crystal; symmetry; system; theory; remark; result
interstitial H near the SiO2/Al0.25Ga0.75N interfaces on both polar faces; -; 2.6 Å into the Al0.25Ga0.75N from interface 2, the N face, (000-1), of Al0.25Ga0.75N against SiO2, bonded to 1 N at charge +1, bonded to 3 Al at charge -1; HSE06; one site in one model; "net spin moment, q = +1 0.00 μB; closest-neighbor bond length of the H atom, to N, charge state +1 1.013 Å; IAO charge of the H atom, charge state +1 0.25 e"
supported 6-atom Ag cluster on hydroxylated m-HfO2(-111) bearing 2.3 terminal and 2.3 bridging OH groups per square nanometre; -; unreacted with the surface; PBEsol; the same calculation in r2SCAN+rVV10 missed its lab check; heaped or upright minus flat-lying energy difference -0.39 eV
tetragonal SrTiO3; -; Mo incorporated on the Ti sublattice, net spin 0 μB at charge +2 and 1 μB at charge +1; HSE06; "depends on the cell's size; may include a distortion of the host itself; such values missed their lab check"; "Franck–Condon relaxation energy in charge state +2 after a vertical transition from charge state +1 0.99 eV; dimensionless Huang–Rhys coupling constant S for the defect relaxing in charge state +2 from its charge +1 geometry 19; accepting-mode phonon energy ħΩ for charge state +2, along the +2/+1 configuration coordinate 44 meV; Franck–Condon relaxation energy in charge state +1 after a vertical transition from charge state +2 0.93 eV; dimensionless Huang–Rhys coupling constant S for the defect relaxing in charge state +1 from its charge +2 geometry 17; accepting-mode phonon energy ħΩ for charge state +1, along the +2/+1 configuration coordinate 46 meV"
Mn-doped 2H-WSe2 (P63/mmc) with 4.17% of W sites substituted (6.7×10²⁰ cm⁻³); -; bulk layered crystal, periodic array of neutral dopants, at the undoped r2SCAN+rVV10 lattice, site symmetry mm2, no spin-orbit coupling; r2SCAN on r2SCAN+rVV10 geometries; "not checked against measurements; another form is close in energy, and other methods may prefer it; the valence band edge is ill-defined"; "doping-induced shift of the lowest level of the split valence band edge (majority spin) -0.198 eV; majority-spin spectral weight of the lowest VBM sublevel 62 %; change in energy with doping of the next-to-lowest level split from the top of the valence band, for majority spin 0.267 eV; majority-spin spectral weight carried by the second-lowest level arising from the splitting of the valence band maximum (VBM) 24 %; majority-spin shift on doping of the third-lowest sublevel of the split valence band edge 0.575 eV; spectral weight of the third-lowest VBM-derived level (majority spin) 11 %"
shorted capacitor of polar (Pca21) Hf0.5Zr0.5O2 (001) on Ti-ended TiN(111) and under Ir(111); -; 8 cation planes thick, ordered alloy, rock-salt TiN and fcc Ir strained to fit the film, abrupt single-domain model, polarization counted from cubic fluorite, at the top electrode; LDA on r2SCAN+rVV10 geometries; "the same calculation in r2SCAN+rVV10 missed its lab check; the top electrode is strained by up to 6.9%; includes any change in the interface's bonding"; n-type SBH difference between polarization states (away from minus toward the electrode) -0.79 eV
gas-phase abstraction Ru(cymene)(chd) + CH3 → Ru(cyclo[CH2CHCHCHCHCH])(cymene) + CH4; -; chd: 1,3-cyclohexadiene, cymene: p-cymene; transition-state theory with Eckart tunneling on PW6B95-D3(BJ)//ωB97X-D3(BJ); not checked against measurements; "log10 k at 100 °C (high-pressure limit, k in cm³ molecule⁻¹ s⁻¹) -16.2; log10 k at 200 °C (high-pressure limit, k in cm³ molecule⁻¹ s⁻¹) -15.7; log10 k at 300 °C (high-pressure limit, k in cm³ molecule⁻¹ s⁻¹) -15.3; log10 k at 400 °C (high-pressure limit, k in cm³ molecule⁻¹ s⁻¹) -15.0"
hydroxylated hexagonal-phase La2O3 (0001) (OH coverage = 10.0 nm⁻²); -; "reaction O-H* + O-La(OH)2* → (O)2La(OH)* + H2O (condensation; following O-H* + LaCp3 → O-La(C5H5)2* + CpH and then O-La(C5H5)2* + H2O → O-La(C5H5)(OH)* + CpH and then O-La(C5H5)(OH)* + H2O → O-La(OH)2* + CpH; the grafted La is bonded to one O and two OH of the surface), 1.20 nm² cell"; ωB97M-V//r2SCAN+rVV10; not checked against measurements; "ΔE‡ 0.78 eV; activation energy of the reverse reaction starting from the adsorbed products 0.03 eV; energetic span of the reaction path, desorption included (largest rise from any state to a later one) 1.76 eV"
the aqueous conversion of [La(C3H2O4)(OH)(H2O)6] (distorted dodecahedral, singlet, ligand bound by 1 carboxyl O) to [La(C3H2O4)(OH)(H2O)5] (dodecahedral, singlet, ligand bound by 2 carboxyl O); -; "balanced by liquid water; ligand, in any protonation state: malonate"; r2SCAN-D4/SMD//B3LYP-D4 with no outer waters; not checked against measurements; standard free energy change ΔG° at 25 °C 5.1 kJ mol⁻¹
gas-phase dissociative electron attachment e⁻ + Co(CO)(NO)(NCMe) → Co(CO)(NCMe)⁻ (rearranged) + NO; -; NCMe: acetonitrile; CCSD(T)//ωB97X-D3(BJ); "not checked against measurements; some of this molecule's thresholds have a large triples correction; a ground state's spin is unsure"; thermodynamic threshold energy at 0 K 1.07 eV
H-covered AlN(0001)-2×2 with N adatoms; -; "reaction B(C2H5)3(g) + H* → B(C2H5)2* + C2H6(g) (exchange with a surface group; the molecule's C atom bonds to the surface group's H atom, and the rest of the molecule stays on the surface) at a surface N adatom, 1.00 nm² cell"; rev-vdW-DF2//r2SCAN+rVV10; "not checked against measurements; a higher saddle may lie on the way"; "activation energy barrier relative to an intermediate state 1.22 eV; transition-state energy relative to the separated reactants -0.66 eV; reverse activation barrier from an intermediate 1.23 eV"
c-Si; -; defect pair of an Al substitutional and a Zn substitutional, in its lowest form at each charge; r2SCAN; -; "relaxation volume of the defect with charge 0 7.4 Å3; (dE_f/dε_∥)_min over orientations, (001) biaxial strain, tension positive, q = 0 -85 meV/%; largest (most positive or least negative) strain derivative of the formation energy among defect orientations, (001) biaxial tension, q = 0 -42 meV/%; minimum ∂E_form/∂ε over orientations, uniaxial tension along [110] with lateral relaxation, charge state 0 -106 meV/%; highest slope of formation energy vs. tensile strain among defect orientations, uniaxial stress along [110], charge 0 27 meV/%"
fluorinated rutile GeO2(110), with 5.6 terminal F and 5.6 bridging F per nm²; -; recoil ejection of Ge from the surface, kick along the outward normal to the Ge atom, which has 4 Ge-O and 2 Ge-F bonds to the surface and lies 1.96 Å below the highest atom, 1.07 nm² cell at 0 K; RPBE on r2SCAN geometries; not checked against measurements; unrelaxed binding energy of Ge (cost of removal as a neutral atom, all atoms fixed) 13.88 eV
Sn on Zn's site near the interface of amorphous Al2O3 on amorphous InGaZn4O7; -; 2.7 Å into the amorphous InGaZn4O7 from interface 2, at a site bonded to 4 O; TASK; "one site in one model; the glass itself may hold the carrier; not converged with the cell's size; the same calculation in HSE06 missed its lab check"; (+2/0) charge transition level above the VBM of amorphous InGaZn4O7 1.53 eV
C interstitial near the SiO2/4H-SiC(1-100) interface; -; 0.6 Å into the amorphous SiO2 from interface 2, bonded to 1 C + 1 O at charge +2, bonded to 1 C + 2 Si at charge -2; HSE06; "one site in one model; this method missed its lab check; includes rebonding"; "vertical +1-to-0 level measured from the valence band maximum of 4H-SiC 2.58 eV; reorganization energy in the final charge state, q = +1 → 0 1.01 eV; vertical 0-to-+1 level measured from the valence band maximum of 4H-SiC 0.01 eV; reorganization energy in the final charge state, q = 0 → +1 1.56 eV; total mass-weighted displacement, +1/0 6.7 amu^½ Å"
wurtzite GaN; P63mc; Zn on Ga's site next to a vacancy of N, charge +1, spin 1/2, about Cs symmetry, nucleus: Ga with 4 N at 1.93 to 1.99 Å, 6.24 Å from the atom with the most spin; r2SCAN on HSE06 geometries; this charge is never the stable one; "e²qQ/h for ⁶⁹Ga 12.9 MHz; N↑ − N↓ in the atom's Voronoi cell 0.003 electrons"
hydrogenated a-SiCN containing 21 atom % H (Si46N32C26H28 supercell); -; reaction Si-N + HCl → Si-Cl + H-N of one molecule with one Si-N bond, at one 1.73 Å bond picked as typical, with the attacked Si bonded to 2 N and 2 C, and the leaving N to 3 Si at angles of 121° and 122° to the bond; rev-vdW-DF2 on r2SCAN+rVV10 geometries; "the same calculation in r2SCAN+rVV10 missed its lab check on reaction energies; the glass is a bond-switching model; this glass's gap and easiest reactions may be those of defects; the attacked bond doesn't fully break"; Δ_rE relative to the infinitely separated molecule and glass, negative if exoergic 1.48 eV
rock salt MgO; -; Os incorporated on the Mg sublattice, net spin 0 μB at charge 0 and 1 μB at charge -1; HSE06 + one-dimensional multiphonon theory; "from an extrapolated curve; such values missed their lab check badly, and real capture can be far faster"; "electron capture cross-section σ_n at 300 K via direct multiphonon emission, defect charge q = 0 before capture 5.9e-21 cm²; electron capture cross-section σ_n at 150 K via direct multiphonon emission, defect charge q = 0 before capture 4.8e-24 cm²; electron capture cross-section σ_n at 450 K via direct multiphonon emission, defect charge q = 0 before capture 2.9e-19 cm²; electron capture coefficient C_n at 300 K by direct multiphonon capture, initial charge state 0 1.2e-13 cm³/s; thermal activation energy of σ_n near 300 K, electron capture at q = 0 0.27 eV"
o-phase Hf0.5Zr0.5O2 with W(001) top and bottom electrodes and 6.0 added O per nm²; -; "Zr atom (bonded to 6 O at 2.04 to 2.25 Å; 3.4 Å from the defect's centre; 3.1 Å into the orthorhombic Hf0.5Zr0.5O2 from the electrode's outer plane that the polarization points towards) at C on O's site (in the electrode's outer plane that the polarization points towards) in a stack"; r2SCAN ΔSCF; "atoms' shifts narrowly missed their lab check; one small model of the interface; the stack has a lower, rebuilt form; atoms move off their sites; without the defect, a final state screened by an electron from the metal, up to 1 eV under the poorly screened one; a final state screened by an electron from the metal, up to 1 eV under the poorly screened one"; change in the same atom's Zr 3d binding energy on introducing the defect 0.07 eV
amorphous HfO2 on amorphous InGaZnO4; -; "O atom (bonded to 1 Sn at 2.07 Å and 3 In at 2.11 to 2.35 Å; bonded to the added Sn; 3.3 Å into the amorphous InGaZnO4 from the interface) at Sn on Ga's site (charge +1; 3.3 Å into the amorphous InGaZnO4 from the interface) in a stack"; PBEsol ΔSCF on HSE06 geometries; "atoms' shifts narrowly missed their lab check; one small model of the interface; includes a wider rearrangement of the stack"; "E_B − ⟨E_B⟩ for O 1s (average taken inside the amorphous InGaZnO4 without the defect) 0.32 eV; initial-state contribution to the O 1s core-level shift relative to the mean line position inside defect-free amorphous InGaZnO4 0.46 eV; screening contribution to the O 1s binding-energy shift with respect to the average inside the a-InGaZnO4 without the defect -0.14 eV"
(101) surface of α-cristobalite SiO2 with 4.9 Q³ silanols per nm²; -; reaction O-H* + GeCl4 + H2O → O-GeCl3* + HCl + H2O (first ligand exchange), 1.63 nm² cell; transition-state theory on rev-vdW-DF2//r2SCAN+rVV10; "r2SCAN+rVV10 missed its lab check on barriers; a higher saddle may lie on the way; a lower path may exist; the products lie above the transition state"; "log10 of the first-order rate constant in s⁻¹ for barrier crossing from the adsorbed state at 100 °C 3.7; log10 of the first-order rate constant in s⁻¹ for barrier crossing from the adsorbed state at 200 °C 5.3; log10 of the first-order rate constant in s⁻¹ for barrier crossing from the adsorbed state at 300 °C 6.3; log10 of the first-order rate constant in s⁻¹ for barrier crossing from the adsorbed state at 400 °C 7.0"
Cu; Fm-3m, No. 225; atomic Si adsorbate on the (111)-oriented surface, unreconstructed, with the A step (close-packed, with a square microfacet), on the vicinal (557) surface with terraces 12.4 Å wide, one Si per 7.6 Å of step, with Si in the terrace's middle, in an hcp hollow, bonded to 3 Cu of the terrace; PBEsol; converged only to about 0.04 eV; ΔΦ relative to the clean surface 0.02 eV
elementary step CH3CH2CH2* → CH3CH2CH* + H* on the Si-terminated ZrSi2(021) surface, axes c < a < b; -; -; harmonic transition-state theory on rev-vdW-DF2; this method missed its lab check on barriers; "log10 k_f(200 °C) in s⁻¹ 3.6; log10 k_f(300 °C) in s⁻¹ 5.3; log10 k_f(400 °C) in s⁻¹ 6.4; 300 °C reverse rate constant per site at unit coverages, log10(k/s⁻¹) 6.9"
amorphous In-Ga-Zn oxide (In:Ga:Zn = 3:1:2); -; "Zn atom (bonded to 4 O; to 5 O without the defect; 3.70 Å from the defect) at an O vacancy with one H 3.3 Å away (charge -1; as H on metal; the missing O was bonded to 3 In and 1 Zn; the metals nearest to the vacant site are In at 1.7 Å, In at 2.1 Å, In at 2.5 Å, In at 2.7 Å and Zn at 3.7 Å)"; r2SCAN; "not checked against measurements; a learned potential made the glass; it may ionize in a larger cell; metals trap two of the electrons, and in HSE06 such forms are almost never as stable as charge +1; without the cell's charged background, about 0.2 eV higher per unit of positive charge; with the core hole its sign may differ"; "initial-state ΔBE(Zn 1s) vs. the Zn mean in the defect-free film -0.18 eV; initial-state Zn 1s core-level binding energy shift relative to the same atom in the defect-free structure 0.02 eV"
ordered Ga0.75Al0.25P; P-43m, No. 215; Zr incorporated on the Ga sublattice, an ordered alloy, with the pure elements as reservoirs; HSE06; "a hybrid suits this metal reservoir poorly; not checked against measurements"; "midgap formation energy 0.64 eV; favoured charge state with the Fermi energy at the middle of the band gap 1 e; defect formation energy of the +1 charge state for E_F at the valence band edge -0.50 eV; defect formation energy of the 0 charge state for E_F at the valence band edge 0.90 eV; defect formation energy of the -1 charge state for E_F at the valence band edge 3.11 eV"